First-principles data

* substrate-free HfO2 film with a thickness of 7 cation layers, cut parallel to the (010) plane of the polar Pca21 crystal, bulk polarization along c, pristine surfaces: r²SCAN+rVV10 (remark: the same calculation in HSE06 missed its lab check; the k-mesh can miss a band edge) bulk-referenced IP of the surface with the higher vacuum energy 7.81 eV, ionization energy from the bulk VBM at the surface with the lower vacuum level 7.60 eV